Calculated properties

At the mBJ level, Na2NiO2 in Immm ((100)-plane biaxial strain: -1%) shows a calculated smallest direct gap of 2.951 eV.

According to DFT (r2SCAN), Mo5Ru3Ni2 in Cm (external pressure of 2.5 GPa) has a longest distance from Ni to its first shell of neighbours of 2.925 Å and a change in volume of -0.904 %.

According to HSE06+D3(BJ), C3H6Cl6Si3 in P-1 (external pressure of 0.5 GPa) has a lowest optical phonon at the zone centre (negative if imaginary) of 42.59 cm⁻¹.

At the hybrid DFT (HSE06) level, PbCd3S4 in Pm (remark: doubtful: two programs disagree under PBEsol) shows a calculated band gap of 1.68 eV.

At the DFT-PBEsol level, Zr5Zn2C3 in R-3m shows a volume of 15.9 Å³/atom.

According to DFT (LDA), MgRuO4 in I41/amd has a largest spin moment on one atom of 0.769 μB.

According to DFT (r2SCAN), Al3Sb2As in Cmcm (-1.2% uniaxial strain along [001]) has a lattice constant a of 12.13 Å, a lattice constant b of 6.948 Å, a lattice constant c of 6.130 Å, a density of 5.135 g/cm³, a mean distance to the nearest neighbour of 2.698 Å and a shortest distance from As to its first shell of neighbours of 2.603 Å.

According to DFT-PBEsol, RbAg2AuSe2 in C2/m has a calculated band gap of 1.27 eV.

At the M06-SX level, GeSn3TeSe3 in Immm (remark: doubtful: it includes the strain energy of another functional's geometry) shows an energy relative to the Amm2 order of 11.94 meV/atom.

According to DFT-PBEsol, Zr8Nb in I4/mmm has a density of states within about 0.2 eV of the Fermi level of 1.417 states/eV per atom, a shear modulus (Hill average) of 26.19 GPa, a Young's modulus (Hill average) of 72.17 GPa, an elastic constant C11 of 125.7 GPa, an elastic constant C12 of 97.39 GPa and an elastic constant C13 of 76.37 GPa.

At the GW (G0W0@r²SCAN) level, CsLiZrF6 in P312 shows a calculated smallest direct gap of 10.76 eV.

According to TM, MgHg2ZnTe4 in R3m (remark: doubtful: it includes the strain energy of another functional's geometry) has a formation energy of -0.31 eV/atom.

At the PET-OMAD-S (machine-learned potential) level, MgZr4N5 in Immm ((001)-plane biaxial strain: +3%) shows a volume of 12.0 Å³/atom.

According to HSE06+D3, Hf2Sn2S7Se in P3m1 has a volume of 23.5 Å³/atom.

According to WC, Co3Mn2Al2Ni in P-4m2 has a volume of 11.4 Å³/atom.

At the rVV10 level, CO2 in R-3m (external pressure of 1.5 GPa) shows a median energy of the optical transitions of 9.038 eV.

According to DFT (r2SCAN), TaNbMo12 in R-3 ((0001)-plane biaxial strain: +0.75%) has a volume of 16.0 Å³/atom.

According to MACE-MPA-0+D3(BJ) (machine-learned potential), Cs2Cu2HfSe4 in P2 (50% unlike-species pairs, C222 ordering) has a volume of 28.0 Å³/atom.

At the r²SCAN+D3(BJ) level, SbPSe in P4/nmm shows a volume of 22.3 Å³/atom.

According to DFT (r2SCAN), Ga2Al5As4Bi3 in R3m has a density of 5.356 g/cm³, a mean distance to the nearest neighbour of 2.530 Å, a lattice constant a of 4.214 Å, a lattice constant c of 72.63 Å and a mean distance from the As site to its 4 nearest neighbours of 2.522 Å.

According to rVV10, LaScH2I4 in C2/m has a formation energy of -1.39 eV/atom.

At the DFT (r2SCAN) level, LaNi2Sb2 in I4/mmm shows a calculated band gap of 0.00 eV.

According to HSEsol, Cd2HgSe2Te in P3m1 has an onset of strong absorption (10 per μm) of 2.143 eV, a reflectance at 589 nm of 26.45 %, a refractive index at 589 nm of 3.046, an extinction coefficient at 589 nm of 0.440, a refractive index at 193 nm of 1.768 and an extinction coefficient at 193 nm of 1.716.

At the hybrid DFT (HSE06) level, Pd6AuPt in P4/mmm shows a volume of 15.2 Å³/atom.